First-principles data

bilayer with WTeSe on top of Mo0.5W0.5Te2 by r²SCAN+rVV10 => interface binding energy 17.45 meV Å⁻², d_interlayer 3.691 angstrom, interlayer dipole step 0.065 eV
Mo0.75W0.25S2 on GaSe by r²SCAN+rVV10 => interface binding energy 14.80 meV Å⁻², d_interlayer 3.492 angstrom, interlayer dipole step 0.048 eV
bilayer with In2Se3-tet on top of ZnPS3 by r²SCAN+rVV10 => interface binding energy 12.47 meV Å⁻², d_interlayer 3.535 angstrom, interlayer dipole step 0.027 eV
bilayer with SnSe2 on top of PtTeS by r²SCAN+rVV10 => interface binding energy 14.28 meV Å⁻², d_interlayer 3.32 angstrom, interlayer dipole step -0.194 eV